compound & space group & system & theory & site-averaged isomer shift δ_IS (rel. to Ru metal) [mm/s] \\
\hline
Ba5AlRu2O11 & Pnma & recoil-free γ-ray resonance absorption by ruthenium-99 & r²SCAN & -0.11 \\